DFT results

Task: estimate the PBEsol+DMFT result for Al<sub>4</sub>FeSc<sub>2</sub>Ge<sub>2</sub> (I4/mmm).
Answer: largest lasting moment of a d shell in the paramagnet 0.193 μB, largest instantaneous moment of a d shell 1.600 μB and mass enhancement of the quasiparticles 1.103

Task: estimate the DFT-LDA result for a neutral vacant N site (site 4 of 6) in AlGa<sub>2</sub>N<sub>3</sub> (Pm) (48-atom supercell, elemental reference states) (remark: doubtful: it includes the strain energy of another functional's geometry).
Answer: formation energy 5.90 eV

Q: What does HSE give for GaInFe<sub>4</sub>Y<sub>4</sub> (C2/m)?
A: The formation energy is 0.34 eV/atom.

Q: What does r²SCAN give for a (10-11) thin film of Pd<sub>2</sub>Cr<sub>2</sub>C (approximately 7 Å thick, indexed in the ordered unit cell, with Fe on the outermost Cr sites)?
A: The density of states within about 0.2 eV of the Fermi level is 0.693 states/eV per atom, the spin polarisation near the Fermi level is 21.51 % and the largest spin moment on one atom is 2.723 μB.

Task: estimate the GGA-PBEsol result for a (110)-oriented Fe<sub>3</sub>Ti<sub>2</sub>Zr surface (P4/mmm) (8.4 Å thick layer).
Answer: mean distance to the nearest neighbour 2.472 Å, distance between the film's outermost nuclei 6.873 Å and shortest distance between two atoms 2.405 Å

Q: What does r²SCAN give for Sn substituting for Ge (site 2 of 2) in La5Ge2Te (Fmmm) (1 in 8)?
A: The substitution energy is 0.32 eV.

Task: estimate the GGA-PBEsol result for NbVRa<sub>2</sub>O<sub>6</sub> (I4/mmm) (remark: not the ground state).
Answer: lattice constant a 5.732 Å and lattice constant c 8.108 Å

Task: estimate the r2SCAN+SOC result for a (100)-oriented Au<sub>3</sub>BaSi surface (I4mm) (7.0 Å thick layer).
Answer: work function 3.50 eV

Q: What does optB88-vdW give for a (010)-oriented B<sub>4</sub>P<sub>2</sub>AsSb surface (Cm) (8.4 Å thick layer)?
A: The electron affinity is 4.88 eV.

Q: What does r²SCAN give for a Nb atom occupying a Pt lattice site in PtN<sub>2</sub> (platinum pernitride) (Pa-3) (1 in every 8 substituted)?
A: The net spin moment of the cell is 0.999 μB and the largest spin moment on one atom is 0.710 μB.

Task: estimate the MEAM (force field) result for the (001) surface of PdNi (C2/m) (13.0 Å film).
Answer: surface energy 1.78 J/m2

Q: What does r²SCAN give for a Pd atom occupying a Mg lattice site in ilmenite magnesium titanate (1 in every 8 substituted)?
A: The net spin moment of the cell is 2 μB and the largest spin moment on one atom is 1.284 μB.

Q: What does r2SCAN+rVV10 give for a (101)-oriented AgY<sub>5</sub> surface (P4/mmm) (13.6 Å thick layer)?
A: The work function is 3.10 eV.

Q: What does GGA-PBEsol give for a Ni atom occupying a W lattice site in D019 Ir<sub>3</sub>W (P6<sub>3</sub>/mmc) (1 in every 6 substituted)?
A: The substitution energy is 1.68 eV.

Task: estimate the SCAN result for TlFeO3 (R-3) (remark: not the ground state).
Answer: density of states within about 0.4 eV of the Fermi level 0.241 states/eV per atom, spin polarisation near the Fermi level -60.79 % and largest spin moment on one atom 2.211 μB

Task: estimate the HISS result for Mo substituting for Nb in NbVO5 (Pmn21) (12.5% Mo) (remark: doubtful: differences from other cells or methods may come from unequal k-meshes, smearings or other settings).
Answer: largest spin moment on one atom 0.759 μB

Q: What does GGA-PBEsol give for a Ga atom occupying an Au lattice site in AuPd<sub>2</sub> (I4/mmm) (1 in every 9 substituted)?
A: The density of states within about 0.4 eV of the Fermi level is 1.097 states/eV per atom.

Task: estimate the r2SCAN+D3(BJ)-ATM result for a neutral H interstitial in Sc3InS (Pm-3m) (40-atom cell, from the pure elements).
Answer: formation energy -0.02 eV

Task: estimate the HSE result for a (100)-oriented Sn<sub>2</sub>AgAu<sub>3</sub> surface (Cmcm) (12.0 Å thick layer).
Answer: work function 4.21 eV

Q: What does HSE12s give for a neutral Si vacancy in PtAl4Si (P4/mmm) (24-atom cell)?
A: The density of states within about 0.4 eV of the Fermi level is 0.257 states/eV per atom.

Task: estimate the HSE result for a (110)-oriented SnCuAg surface (F-43m) (10.7 Å thick layer) (remark: doubtful).
Answer: density of states within about 0.2 eV of the Fermi level 0.375 states/eV per atom

Q: What does r2SCAN+rVV10 give for PdTiHf (Pnma)?
A: The density of states within about 0.4 eV of the Fermi level is 1.042 states/eV per atom.

Task: estimate the PBEsol+D3 result for a (010)-oriented Ga<sub>3</sub>N<sub>2</sub>P surface (Cmc2<sub>1</sub>) (8.8 Å thick layer) (remark: doubtful: it includes the strain energy of another functional's geometry).
Answer: surface energy 1.48 J/m2

Q: What does r²SCAN give for Ti<sub>2</sub>WHfO<sub>8</sub> (P-4m2)?
A: The formation energy is -3.03 eV/atom.

Q: What does LAK give for RuMgO<sub>4</sub> (I4<sub>1</sub>/a)?
A: The calculated band gap is 0.00 eV.

Task: estimate the DFT-LDA result for neutral antisite Pd on the Cu sublattice (site 6 of 7) in Cu<sub>13</sub>Pd<sub>3</sub> (Amm2) (32-atom supercell).
Answer: density of states within about 0.4 eV of the Fermi level 0.324 states/eV per atom

Q: What does DFT-LDA give for a neutral vacant Au site in Cu<sub>4</sub>AuZr (F-43m) (24-atom supercell, elemental reference states) (remark: doubtful: it includes the strain energy of another functional's geometry)?
A: The formation energy is 3.04 eV.

Q: What does r2SCAN+D3(BJ) give for Bi substituting for Se (site 5 of 5) in Ga5Al3Te3Se5 (P3m1) (1 in 15)?
A: The lattice constant a is 3.907 Å, the lattice constant c is 32.71 Å, the mean distance from the doped site to its 3 nearest neighbours is 2.678 Å and the change in volume per atom is 0.386 %.

Task: estimate the r2SCAN+SOC result for Ru<sub>4</sub>MoHf<sub>5</sub> (P4/mmm) (remark: doubtful: it includes the strain energy of another functional's geometry).
Answer: formation energy -0.70 eV/atom

Task: estimate the TM result for a (001) thin film of RhSb (thickness ~10 Å, Ge replacing the outermost Sb atoms) (remark: doubtful).
Answer: density of states within about 0.2 eV of the Fermi level 0.490 states/eV per atom

Task: estimate the SOGGA result for a (111)-oriented alpha-polonium surface (11.4 Å thick layer) (remark: doubtful).
Answer: work function 5.01 eV

Task: estimate the GGA-PBEsol result for BiSc<sub>5</sub>Te<sub>4</sub> (Immm).
Answer: density of states within about 0.2 eV of the Fermi level 0.645 states/eV per atom